Q: What does LAK give for Ir2NiSn in P4/mmm?
A: The density of states within about 0.2 eV of the Fermi energy is 0.742 states/eV per atom and the Fermi velocity averaged over the Fermi surface is 3.438 10⁵ m/s.

Q: What does SevenNet-l3i5 (machine-learned potential) give for Ba2SnWS6 in Pmn21 (remark: doubtful: it relaxed to a cell whose proportions differ from the given one's by over 8%)?
A: The bulk modulus B is 36 GPa.

Q: What does DD-PBE0 give for CS<sub>2</sub> in P4<sub>2</sub>/mnm (pressure: 2 GPa)?
A: The calculated smallest direct gap is 4.415 eV.

Task: estimate the PBEsol+D3(BJ) result for C5N4 in R3c.
Answer: volume per atom 14 Å³ per atom

Task: estimate the TM result for Au<sub>3</sub>CuInBi in P3m1 (remark: doubtful: it includes the strain energy of another functional's geometry).
Answer: ΔH<sub>f</sub> 0.0 eV/atom

Task: estimate the SCAN+rVV10 result for NaH2I in P21/m.
Answer: ΔH<sub>f</sub> -0.8 eV/atom

Task: estimate the PBE0 result for Sr<sub>3</sub>Sb<sub>2</sub>O<sub>8</sub> in R-3m.
Answer: calculated bandgap 5.2 eV

Task: estimate the rVV10 result for C<sub>8</sub>H<sub>2</sub>Cl<sub>4</sub>O<sub>4</sub> in C2/m (pressure: 4.5 GPa) (remark: doubtful).
Answer: m<sub>h</sub>* (harmonic average over directions) 2.707 m_e

Task: estimate the DFT (PBEsol) result for CrGeF<sub>4</sub> in C2/c (remark: not the ground state).
Answer: largest local spin magnetic moment μ<sub>spin</sub> 3.200 Bohr magnetons

Task: estimate the PBEsol+DMFT result for CrRuIrGa in R3m (under uniaxial strain of +2% in the [1-100] direction, other dimensions fixed).
Answer: max. long-lived d moment (PM state) 2.520 Bohr magnetons and largest instantaneous d-shell magnetic moment 2.932 Bohr magnetons

Q: What does r2SCAN meta-GGA give for TiSnPt<sub>2</sub>S<sub>8</sub> in C2/m?
A: The ΔH<sub>f</sub> is -0.7 eV/atom.

Task: estimate the GFN1-xTB (tight binding) result for ordered Sn<sub>0.5</sub>Ge<sub>1.5</sub>C<sub>3</sub> in Imm2.
Answer: volume per atom 11 Å³ per atom